Compound	Symmetry	Case	Theory	Remark	Result
clean (110)-oriented InP surface	-	N atom (in C2H6N; bonded to 2 C, and to P of the surface) of reacted Sn(NMe2)4 (split into C6H18N3Sn (on In) and C2H6N (on P)), surface coverage 0.68 nm⁻²	r2SCAN+rVV10	other products may be lower	bond length N-C 1.45 Å; bond length N-P (to the surface) 1.73 Å; height above the adsorbate-free surface's top heavy atom 1.1 Å
isolated Co atom dissolved interstitially in a-C:H (H atomic fraction 36%)	-	lowest-energy site per supercell, averaged over supercells	PBEsol on r2SCAN geometries	not checked against measurements; the glass is a bond-switching model; an electronic state is unsure; this method may prefer other sites; charge or spin leaves the guest in some cells	transition level above valence band (0/-1) 1.51 eV
gas-phase reaction WO(OH)Cl3 + H2O → WO(OH)2Cl2 + HCl	-	-	ωB97X-D3(BJ)	-	W-Cl distance (reacting bond in the first reactant) 2.29 Å; W-Cl Mayer bond order (reacting bond in the first reactant) 1.11; Hirshfeld charge on the W in the first reactant 0.74 e; H-O distance (reacting bond in the second reactant) 0.96 Å; H-O Mayer bond order (reacting bond in the second reactant) 1.00
reaction Ni(Me-amd)2* + H* → Ni(Me-amd)* + HMe-amd* on Al-terminated NiAl(100)	-	HMe-amd: N,N'-dimethylacetamidine, Me-amd: N,N'-dimethylacetamidinate	optB88-vdW//rev-vdW-DF2	this method puts whole depositions too far uphill	reaction energy (each species adsorbed separately) -0.65 eV
the reaction Ti(CH3)2Cp2* → Ti(CH3)Cp2* + CH3* on Si/Ti-terminated C54-TiSi2(131) (axes a < b < c)	-	-	RPBE//rev-vdW-DF2	this method puts whole depositions too far uphill; an adsorbate's ring lies on the surface, and has nearly left its metal	reaction energy (each species adsorbed separately) -0.49 eV
Ti at the coincidence interface of Ir(111) with Ti(0001)	-	one impurity atom per 1.02 nm², near-coincidence match of 16:13 surface cells, in-plane rotation 13.9°, misfit accommodated by straining the titanium 2.7% and 2.7%	GGA-PBEsol	the same calculation in r2SCAN missed its lab check; an idealized interface, with no sites tried inside the Ti; the interface's composition is only metastable; the conductor would break within itself first	Rice-Wang change in the work of separation per solute atom (negative if embrittling) (solute on the Ir fracture surface) -0.41 eV
orthorhombic perovskite PbZrO3	Pbam	Zr-site Bi	r²SCAN	this charge state isn't settled	Bader charge of the Bi atom (defect charge +1) 2.64 e; Bader charge of the Bi atom (defect charge -1) 1.97 e; Bader charge of the Bi atom (defect charge -3) 1.43 e
the aqueous cleavage of the Ti-O bond of Ti(OH)3-OTi(OH)3 (a cluster model of TiO2) by acid hydrolysis with H3O⁺	-	4 further explicit waters, etchant at 1 mol/L, hydrolysis	LC-ωPBE-D3(BJ)/SMD//B3LYP-D4	this method missed its lab check; includes the metal's uptake of water; the metal may hold too few waters; forms with a further bridge, which can be much lower, were left out	Gibbs energy of the reactant complex relative to the separated reactants (25 °C) -23.9 kJ/mol; Gibbs energy of the transition state relative to the separated reactants (Ti-O breaks, 25 °C) 21.9 kJ/mol; Gibbs energy of the product complex relative to the separated reactants (25 °C) 4.1 kJ/mol
monoclinic ZrO2	-	defect pair of Zr-site Si and Zr-site Mg, charge -1, spin 1/2, about C1 symmetry, nucleus: Zr with 7 O at 2.04 to 2.30 Å, 2.15 Å from the atom with the most spin	HSE	this charge is never the stable one; the isotropic part is numerically unsure by about 3 MHz; the isotropic part lacks core polarization	isotropic ⁹¹Zr hyperfine coupling a 8.79 MHz
non-crystalline GeSe	-	reaction Ge-Ge + CH3OH → Ge-OCH3 + H-Ge of one molecule with one Ge-Ge bond, representative site, bond length 2.47 Å, first shell of attacked Ge: 2 Se + 2 Ge, first shell of leaving Ge: 2 Se + 2 Ge at 91°, 102°, 151° to the bond	PBE0-D3(BJ) on r2SCAN+rVV10 geometries	the same calculation in r2SCAN+rVV10 missed its lab check on reaction energies; a learned potential made the glass; other bonds change too	reaction energy (from the free gas and the empty glass, negative if favourable) 1.61 eV
amorphous In2O3	-	In atom (bonded to 6 O; 3.68 Å from the defect) at an O vacancy with one H 2.1 Å away (charge -1; as H on metal; the missing O was bonded to 3 In; the metals nearest to the vacant site are In at 1.6 Å, In at 1.8 Å, In at 2.1 Å, In at 3.6 Å and In at 3.8 Å)	LAK on r2SCAN geometries	such values missed their lab check, which had only other elements; a learned potential made the glass; it may ionize in a larger cell; metals trap two of the electrons, and in HSE06 such forms are almost never as stable as charge +1	quadrupole coupling C_Q of ¹¹⁵In 158 MHz
F-43m phase of GaAs with Sn-for-As substitution at 6.25% of the As positions (doping level 1.4×10²¹ cm⁻³)	-	non-SOC calculation, ordered array of neutral impurities, host at its undoped r2SCAN lattice constants	HSE06 on r2SCAN geometries	not checked against measurements	shift on doping of the lowest level into which the valence band edge splits -0.732 eV; spectral weight of the lowest level into which the valence band edge splits 17 %; shift on doping of the second-lowest level into which the valence band edge splits 0.365 eV; spectral weight of the second-lowest level into which the valence band edge splits 81 %